Calculated properties

Ni2Al3 in P-3m1, P migration by the interstitial mechanism, at rest P takes a site of Al and pushes that atom out by r2SCAN (remark: not checked against measurements) => migration barrier for diffusion within the (001) plane (without zero-point energy) 1.00 eV, migration barrier for diffusion within the (001) plane (with zero-point energy) 0.98 eV